{"compound": "tetragonal Pd4HfCa3", "space_group": "P4/mmm, tetragonal", "system": "Zr_Hf, 1 in every 4 substituted", "method": "BEEF-vdW", "substitution energy [eV]": 0.0}
{"compound": "epsilon-FeSi", "space_group": "P213", "system": "Ru substituting for Si, 1 in 16", "method": "DFT (PBEsol)", "remark": "doubtful", "substitution energy [eV]": 2.6}
{"compound": "Ga8P3As3Sb2", "space_group": "Amm2", "system": "Cd substituting for Ga (next to 4 As), 1 in 16", "method": "WC", "remark": "doubtful: it includes the strain energy of another functional's geometry", "substitution energy [eV]": 0.8}
{"compound": "1T-HfTe2", "space_group": "P-3m1", "system": "Pd substituting for Hf, 1 in 9", "method": "PET-OMat-S (machine-learned potential)", "remark": "doubtful: it includes the strain energy of another functional's geometry", "substitution energy [eV]": 2.3}